{"compound": "ScB3O6", "space_group": "Ibam", "method": "r2SCAN", "formation enthalpy [eV/atom]": -2.85}
{"compound": "CaMg28Cr2VO32", "space_group": "Fmm2", "method": "HSE06", "ρ [g/cm3]": 3.77, "energy above the lowest-energy combination of other phases [meV/atom]": 47}
{"compound": "AgPbSbS3", "space_group": "P21/c", "lab value": "band gap 1.5 eV (freieslebenite)", "method": "HSE06", "computed lowest direct bandgap [eV]": 1.93, "computed band gap with SOC [eV]": 1.62}
{"compound": "TmTi2Pd9", "space_group": "P4/mmm", "method": "r2SCAN", "average volume per atom [A^3/atom]": 15.3}
{"compound": "MgNi2Si2", "space_group": "I4/mmm", "system": "(114) surface plane, spin-restricted", "method": "r2SCAN", "surface energy [J/m^2]": 1.41}
{"compound": "lithium cuprate (Li2CuO2)", "space_group": "Immm", "system": "(101) surface plane", "method": "r2SCAN", "surface energy [J/m^2]": 1.14}
{"compound": "Mn2FeGeN", "space_group": "P4/mmm", "method": "r2SCAN", "incompressibility [GPa]": 117}
{"compound": "KMo3Te3", "space_group": "P6_3/m", "system": "(10-10) surface plane", "method": "r2SCAN+rVV10", "surface energy [J/m^2]": 0.28}
{"compound": "KPr2AgS4", "space_group": "Cmcm", "method": "r2SCAN+rVV10", "remark": "4f levels left out", "computed bandgap energy [eV]": 1.51}
{"compound": "Sr2CeNb2N6", "space_group": "I4/mmm", "method": "HSE06", "computed bandgap energy [eV]": 1.61}
{"compound": "CaTh31", "space_group": "Pm-3m", "method": "PBEsol", "incompressibility [GPa]": 59}
{"compound": "Bi4Ta2O11", "space_group": "P-1", "method": "HSE06", "assured electron density-of-states effective mass (HSE06) [m_0]": 2.54, "smallest HSE06 direct gap between the first and second conduction bands near the band edge (up to 5 eV) [eV]": 0.05}
{"compound": "Ag(C4H6N2S)(NO3)", "space_group": "P21", "method": "derived from HSE06, and from the study of self-trapping (r2SCAN+rVV10, with the carrier's self-interaction removed), with any spin-orbit correction", "computed band gap (including any spin-orbit correction) minus the self-trapped hole level depth [eV]": 3.09}
{"compound": "tribarium silicate (Ba3SiO5)", "space_group": "I4/mcm", "system": "(112) surface plane", "method": "r2SCAN+rVV10", "surface energy [J/m^2]": 0.96}
{"compound": "L10 FeNi", "space_group": "P4/mmm", "method": "r2SCAN", "elongation of the equilibrium crystal habit": 1.03, "flatness of the crystal's equilibrium form": 1, "dominant facet family's share of the equilibrium crystal shape (ECS) area [%]": 40, "Wulff-averaged surface energy [J/m^2]": 2.49, "formation energy of a 5 nm nanoparticle [eV/atom]": 0.112, "ECS sphericity": 0.96}
{"compound": "potassium tetrathiophosphate (K3PS4)", "space_group": "Pnma", "method": "r2SCAN", "net magnetization [Bohr magnetons per atom]": 0.00}